Simulation summary

r2SCAN+rVV10 predicts that CsICl [I4/mmm, No. 139] has an E_compound − E_competing phases of 16 meV atom⁻¹.